TiN(001) on YF3(010) (β-YF3 structure) was studied in r2SCAN+rVV10 (remark: this method failed a lab check: a work of adhesion's change between two substrates), where its work of separation equals 0.460 J/m², its work of adhesion (at most twice the metal's surface energy) equals 0.464 J/m² and its contact angle equals 138 degrees.

Pm-3m Ca3SnO(100) on P4/nmm NaMgAs(001) was studied in r2SCAN+rVV10, where its work of separation equals 0.962 J/m², its shortest distance across equals 2.20 Å and its interface dipole equals -0.0817 eV.

Within r2SCAN+rVV10, HfO2(010) [Pbca] grown on trigonal La2O3(01-11) is found to have a work of separation of 2.01 J/m², a shortest distance across of 1.99 Å and an interface dipole of 1.96 eV.

trigonal HfS2(0001) grown on cubic AlSb(110) was studied in r2SCAN+rVV10, where its work of separation equals 0.201 J/m², its shortest distance across equals 3.48 Å and its interface dipole equals 0.268 eV.